{"compound": "HfSi₄TaTi₂", "space_group": "Pmmm", "system": "under 4 GPa", "method": "r2SCAN", "distance from Si to its farthest first-shell neighbor [Å]": 2.966, "ΔV/V [%]": -2.775}
{"compound": "As₃O₁₄PSi₂", "space_group": "P1", "system": "-2% (001) biaxial strain", "method": "PBEsol", "distance from Si to its farthest first-shell neighbor [Å]": 1.825, "εzz (z normal to the (001) plane) [%]": 1.404}
{"compound": "GeO₁₂Si₄Sn", "space_group": "C2", "system": "under 4 GPa", "method": "PBEsol", "distance from Si to its farthest first-shell neighbor [Å]": 1.637, "ΔV/V [%]": -9.765}
{"compound": "GeNi₃PtSi₃", "space_group": "Pm", "system": "+1.6% (001) biaxial strain", "method": "PBE", "distance from Si to its farthest first-shell neighbor [Å]": 2.896, "εzz (z normal to the (001) plane) [%]": -1.700}
{"compound": "Si₄Ti₃V", "space_group": "Pmmm", "method": "PBEsol", "distance from Si to its farthest first-shell neighbor [Å]": 2.839}
{"compound": "X1-Lu₂O₅Si", "system": "-2.25% (001) biaxial strain", "method": "PBE", "distance from Si to its farthest first-shell neighbor [Å]": 1.676, "εzz (z normal to the (001) plane) [%]": 3.079}
{"compound": "ZrTiSi4", "space_group": "Amm2", "method": "PBEsol", "distance from Si to its farthest first-shell neighbor [Å]": 3.076}
{"compound": "Ge₃Si₁₁", "space_group": "Imm2", "system": "+3% [100] uniaxial strain", "method": "PBEsol", "distance from Si to its farthest first-shell neighbor [Å]": 2.417, "mean transverse normal strain [%]": -0.648}
{"compound": "FeB-type SiTi", "system": "under 2 GPa", "method": "PBE", "distance from Si to its farthest first-shell neighbor [Å]": 2.755, "ΔV/V [%]": -1.336}
{"compound": "Co₃Ni₂Si₁₀", "space_group": "C2/m", "system": "+1% [001] uniaxial strain", "method": "PBEsol", "distance from Si to its farthest first-shell neighbor [Å]": 2.685, "mean transverse normal strain [%]": -0.242}
{"compound": "Ti2CoPtSi2", "space_group": "P21/m", "system": "+2.4% uniaxial strain along [100]", "method": "PBEsol", "distance from Si to its farthest first-shell neighbor [Å]": 2.735, "mean transverse normal strain [%]": -0.664}
{"compound": "Ni₂PdPtSi₄", "space_group": "Pm", "system": "-2.4% (010) biaxial strain", "method": "PBE", "distance from Si to its farthest first-shell neighbor [Å]": 2.649, "εzz (z normal to the (010) plane) [%]": 3.515}
{"compound": "ordered NiGe₀.₅Si₀.₅", "space_group": "P2₁", "system": "-1% (001) biaxial strain", "method": "PBEsol", "distance from Si to its farthest first-shell neighbor [Å]": 2.914, "εzz (z normal to the (001) plane) [%]": 1.604}
{"compound": "FeB-type HfSi", "space_group": "Pnma", "system": "-1.2% (100) biaxial strain", "method": "PBEsol", "distance from Si to its farthest first-shell neighbor [Å]": 2.877, "εzz (z normal to the (100) plane) [%]": 1.044}
{"compound": "beta-Br₄Si", "system": "+0.75% [001] uniaxial strain", "method": "r2SCAN+D3(BJ)", "distance from Si to its farthest first-shell neighbor [Å]": 2.196}
{"compound": "MoSi₆W₂", "space_group": "C222", "system": "+0.8% [100] uniaxial strain", "method": "PBE", "distance from Si to its farthest first-shell neighbor [Å]": 2.710, "mean transverse normal strain [%]": -0.151}
{"compound": "ordered PtGe₀.₃₇₅Si₀.₆₂₅", "space_group": "Pm", "system": "-1% (001) biaxial strain", "method": "PBE", "distance from Si to its farthest first-shell neighbor [Å]": 2.929, "εzz (z normal to the (001) plane) [%]": 1.082}
{"compound": "orthorhombic tridymite (SiO2)", "space_group": "C2221", "system": "+0.5% uniaxial strain along [100]", "method": "PBE", "distance from Si to its farthest first-shell neighbor [Å]": 1.627}
{"compound": "Ge₂HfSi₂Ti₃", "space_group": "Pm", "system": "under 4.5 GPa", "method": "PBEsol", "distance from Si to its farthest first-shell neighbor [Å]": 2.888, "ΔV/V [%]": -2.850}
{"compound": "GeO₈Si₂Sn", "space_group": "Cmm2", "system": "+2.4% [100] uniaxial strain", "method": "PBEsol", "distance from Si to its farthest first-shell neighbor [Å]": 1.908}
{"compound": "CoNi₃Si₈", "space_group": "C2/m", "system": "+0.75% (010) biaxial strain", "method": "PBE", "distance from Si to its farthest first-shell neighbor [Å]": 2.716, "εzz (z normal to the (010) plane) [%]": -0.564}
{"compound": "GeNi₂Pt₂Si₃", "space_group": "Pm", "system": "-0.8% [010] uniaxial strain", "method": "PBE", "distance from Si to its farthest first-shell neighbor [Å]": 2.834, "mean transverse normal strain [%]": 0.311}
{"compound": "FeNiSi₂", "space_group": "P2₁", "system": "+2% [100] uniaxial strain", "method": "PBE", "distance from Si to its farthest first-shell neighbor [Å]": 2.828, "mean transverse normal strain [%]": -0.552}
{"compound": "PdPtSi₂", "space_group": "Pmn2₁", "method": "r2SCAN", "distance from Si to its farthest first-shell neighbor [Å]": 2.828}